Computed values

1. clean (111) surface of copper, inhibitor layer of benzoic acid (bound by PhCOOH → C7H5O2* + ½ H2), 1.48 nm² cell: rev-vdW-DF2//r2SCAN+rVV10 (remark: r2SCAN+rVV10 missed its lab check on layers' densities and losses) ΔE per molecule added, θ = 4 → 4.7 nm⁻² -0.88 eV, ΔE per molecule added, θ = 4.7 → 5.4 nm⁻² -0.04 eV, ΔE per molecule added, θ = 5.4 → 6.1 nm⁻² 2.63 eV
2. bare W(110), inhibitor layer of trimethylamine (bound by NMe3 → C3H8N* + ½ H2), 1.48 nm² cell: RPBE//r2SCAN+rVV10 (remark: r2SCAN+rVV10 missed its lab check on layers' densities and losses) ΔE per molecule added, θ = 0 → 0.7 nm⁻² -0.13 eV, ΔE per molecule added, θ = 0.7 → 1.3 nm⁻² 0.10 eV
3. bare Mo(110), inhibitor layer of 1-octanethiol (bound by OctSH → C8H17S* + ½ H2), 1.54 nm² cell: rev-vdW-DF2//r2SCAN+rVV10 (remark: r2SCAN+rVV10 missed its lab check on layers' densities and losses) ΔE per molecule added, θ = 0 → 0.7 nm⁻² -3.21 eV, ΔE per molecule added, θ = 0.7 → 1.3 nm⁻² -3.27 eV, ΔE per molecule added, θ = 1.3 → 2 nm⁻² -2.88 eV, ΔE per molecule added, θ = 2 → 2.6 nm⁻² -2.63 eV, ΔE per molecule added, θ = 2.6 → 3.3 nm⁻² -2.74 eV, ΔE per molecule added, θ = 3.3 → 3.9 nm⁻² -3.29 eV
4. amorphous SiO2 surface with an OH density of 4.1 nm⁻², inhibitor layer of hexafluoroacetylacetone (enol) (bound by Hhfac + OH* → C5HO2F6* + H2O), 1.45 nm² cell: ωB97M-V//r2SCAN+rVV10 (remark: r2SCAN+rVV10 missed its lab check on layers' densities and losses; one patch of a glass that a learned potential made; the full layer is unfavourable at 200 °C and 100 Pa; the slab has a lower form; this layer may not form) ΔE per molecule added, θ = 2.1 → 2.8 nm⁻² 0.33 eV, ΔE per molecule added, θ = 2.8 → 3.4 nm⁻² 0.61 eV